{"compound": "IrSi", "space_group": "Pnma", "system": "Be migration by the vacancy mechanism, on Si's site, paired with a vacancy of Si, axes b < a < c", "method": "optB86b-vdW on r2SCAN geometries", "remark": "the same calculation in r2SCAN missed its lab check", "activation energy of diffusion at a fixed vacancy concentration [eV]": 0.69}
{"compound": "osmium adatom on rhodium (111)", "method": "PBEsol", "remark": "functionals disagree on its spin", "distance to the nearest Rh atom (at its lowest site) [Å]": 2.32, "height above the clean surface's outermost atom (at its lowest site) [Å]": 1.64, "Bader charge (at its lowest site) [e]": 0.10, "magnitude of its Hirshfeld spin moment (at its lowest site) [μB]": 0.25, "energy in the hcp hollow less that in the fcc hollow [eV]": -0.142}
{"compound": "interstitial C near the polar-face SiO2/4H-SiC interfaces, model 3", "system": "d = 1.5 Å on the 4H-SiC side of interface 1 with SiO2, Si face (0001), bonding 2C+1Si (q = +2), 1C+3Si (q = -2)", "method": "HSE06", "remark": "one site in one model; the defect moves or rebonds away from this site; its depth differs with its charge; this method missed its lab check", "transition level above valence band of amorphous SiO2 (+1/0) [eV]": 3.80, "transition level below conduction band of amorphous SiO2 (+1/0) [eV]": 3.68}
{"compound": "amorphous In-Ga-Zn oxide (In:Ga:Zn = 1:3:2)", "system": "In atom (bonded to 5 O; 2.51 Å from the defect) at an O vacancy (charge +2; the missing O was bonded to 1 In and 2 Ga; nearest metals Ga at 2.4 Å, In at 2.5 Å, Ga at 2.5 Å, Zn at 2.9 Å and Zn at 3.3 Å)", "method": "r2SCAN", "remark": "not checked against measurements; a learned potential made the glass; without the cell's charged background, about 0.2 eV higher per unit of positive charge; with the core hole its sign may differ", "initial-state In 1s binding-energy shift (relative to its element's mean in the defect-free film) [eV]": 0.50, "initial-state In 1s binding-energy shift (relative to the same atom without the defect) [eV]": -0.01}
{"compound": "cubic gallium phosphide", "space_group": "F-43m", "system": "substitutional Zn on the Ga site at the P core of the Lomer edge dislocation, Burgers vector 1/2⟨110⟩, line along ⟨110⟩, glide plane (001), core structure: 5/7 ring, one defect per 15.4 Å of line", "method": "HSE06 on r2SCAN geometries", "remark": "the same calculation in r2SCAN missed its lab check in Si; includes the potential of a charged line, which depends on the cell; the crystal between the cell's cores is strongly sheared", "binding energy to the dislocation (positive if they attract, charge -1) [eV]": 0.84}
{"compound": "perovskite CaTiO3 with 4 Ba for Ca and 4 Zr for Ti in 8 formula units", "system": "one quasi-random cell, stress-free", "method": "r2SCAN+rVV10", "remark": "not checked against measurements; the perovskite cell's tilts and polarity may come from its cation order", "energy relative to 0.5 perovskite CaTiO3 + 0.5 perovskite BaZrO3 [meV per formula unit]": 290.8}
{"compound": "amorphous 1:4:1 indium-gallium-zinc oxide", "system": "O atom (bonded to 2 Ga and 1 Zn; 2.83 Å from the defect) at an O vacancy (charge 0; the missing O was bonded to 3 Ga; nearest metals Ga at 1.2 Å, Ga at 1.7 Å, Ga at 3.0 Å, Zn at 3.1 Å and Ga at 3.5 Å)", "method": "LAK on r2SCAN geometries", "remark": "such values missed their lab check; a learned potential made the glass", "quadrupole coupling C_Q of ¹⁷O [MHz]": 3.94}
{"compound": "clean Ge(111)-2×2 with adatoms", "system": "reaction H2Se(g) → SeH* + H* (dissociative adsorption; SeH goes to the Ge adatom and H to the Ge rest atom) at an adatom and the nearest rest atom (bare Ge and bare Ge), 1.66 nm² cell", "method": "HSE06-D3(BJ)//r2SCAN+rVV10", "remark": "r2SCAN+rVV10 missed its lab check on barriers", "activation barrier (from the adsorbed state) [eV]": 0.11, "transition-state energy (relative to the separated reactants) [eV]": -0.35, "reverse barrier [eV]": 1.12, "overall barrier (largest rise from any state to a later one) [eV]": 0.11}
{"compound": "α-aluminum oxide", "space_group": "R-3c", "system": "Ta_{i} center, charge +2, spin 1/2, about Ci symmetry, nucleus: Al with 6 O at 1.82 to 2.02 Å, 3.71 Å from the atom with the most spin, mean of 4 alike", "method": "DD-PBE0 on HSE06 geometries", "remark": "this charge is never the stable one; the isotropic part lacks core polarization", "isotropic ²⁷Al hyperfine coupling a [MHz]": 8.80, "axial ²⁷Al hyperfine coupling b (A∥ = a + 2b) [MHz]": 0.77}
{"compound": "pristine Al(100) after an uptake of 18.9 Cl atoms nm⁻²", "system": "recoil ejection of AlCl2 from the surface, center-of-mass impulse on AlCl2 along the outward normal, with its Al atom 1.30 Å below the highest atom and 2 Al-Cl bonds to the substrate, cell area 1.27 nm², T = 0 K", "method": "r2SCAN", "remark": "this method missed its lab check on differences between elements' cohesive energies", "frozen-atom removal energy (to take neutral AlCl2 far away with every atom frozen) [eV]": 2.40}
{"compound": "zinc-blende boron arsenide", "system": "Ni_{B} center, charge state +1, free-carrier scattering neglected", "method": "r2SCAN + T-matrix and Boltzmann transport", "remark": "this method missed its lab check on dopants that give free carriers; rough, as its electronic state depends on the k-points", "lattice thermal conductivity at 300 K (1e17 defects/cm³) [W/(m K)]": 1400, "lattice thermal conductivity at 300 K (1e18 defects/cm³) [W/(m K)]": 1080, "lattice thermal conductivity at 300 K (1e19 defects/cm³) [W/(m K)]": 399, "lattice thermal conductivity at 300 K (1e20 defects/cm³) [W/(m K)]": 87.6}
{"compound": "low-k organosilicate glass (SiCOH) with a 1:1 CH3:Si ratio (Si22C22O33H66 supercell)", "system": "reaction Si-O + H2S → Si-SH + H-O of one molecule with one Si-O bond, for one representative 1.63 Å Si–O bond, attacked Si coordinated by 3 O and 1 C, leaving O by 2 Si, Si–O–Si angle 133°", "method": "r2SCAN on r2SCAN+rVV10 geometries", "remark": "the same calculation in r2SCAN+rVV10 missed its lab check on reaction energies; the glass is a bond-switching model", "reaction energy (from the free gas and the empty glass, negative if favourable) [eV]": 1.10}